First-principles data

crystal & space group & method & remark & electro-optic coefficient r$_{51}$ [pm/V] & electro-optic coefficient r$_{62}$ [pm/V] & electro-optic coefficient r$_{53}$ [pm/V] & electro-optic coefficient r$_{33}$ [pm/V] \\
\hline
Ca$_2$YSbO$_6$ & #7 & r²SCAN & signs depend on the cell's orientation & 0.80 & 0.56 & 0.39 & -0.12 \\